Calculated properties

compound & symmetry & case & method & remark & result \\
\hline
C$_6$H$_{10}$Cl$_4$N$_4$Pt & P-1, No. 2 & pressure: 0.5 GPa & HISS & doubtful & hole effective mass m$_h$* harmonically averaged over directions 4.236 m₀ \\
C$_4$H$_7$BrINTe$_2$ & Cc, No. 9 & pressure: 6 GPa & r²SCAN+D4 & - & effective mass of electrons 1.52 m₀ \\
ZnN6 & C2 & -3% biaxial strain in the (001) plane & HSE06 hybrid DFT & - & distance from N to its farthest first-shell neighbor 1.217 Å \\
BaPd2S4 & P21/m & +1.6% biaxial strain in the (001) plane & GW (G₀W₀@PBE) & - & calculated bandgap energy 1.64 eV \\
AuRh$_7$ & Fm-3m, No. 225 & - & HSE06 hybrid DFT & without LO-TO splitting & highest phonon wavenumber at q = 0 (without LO–TO splitting) 242 1/cm \\
Tl$_2$VSCl$_5$ & I4mm, No. 107 & - & HSE06 hybrid DFT & - & effective mass of electrons 1.91 m₀ \\
Cu2RhCo4Ni & P4/mmm & - & HLE17 & - & magnetization M 1.04 μ_B/atom \\
TaTiMoPd & P4mm, No. 99 & - & r2SCAN meta-GGA & - & density ρ 11.05 g cm⁻³; average nearest-neighbour interatomic distance 2.737 Å; unit-cell edge length a 3.224 Å; lattice constant c 6.234 Å; average distance from the Ta site to its 14 nearest neighbors 2.951 Å \\
Sc6AlGaO & P4/nmm & - & HSE06 hybrid DFT & - & calculated bandgap energy 0.00 eV \\
K$_4$PtP$_2$ & R-3m, No. 166 & - & PET-OMat-S (machine-learned potential) & - & lowest optical-branch frequency at the BZ center (negative for an imaginary mode) 58.13 1/cm \\
ZnInGeAs$_3$ & Cm, No. 8 & +3% biaxial strain parallel to (001) & MACE-MPA-0 (machine-learned potential) & - & energy difference ΔE with respect to the unstrained lattice 10.02 meV atom⁻¹; mean in-plane stress (negative in compression) 2.079 GPa \\
MnFePtNi5 & Amm2 & - & DFT-LDA & - & DOS within ~0.2 eV of E$_F$ 0.859 states/eV per atom; spin polarization near the Fermi level -22.48 %; highest spin moment of any atom 3.205 μB \\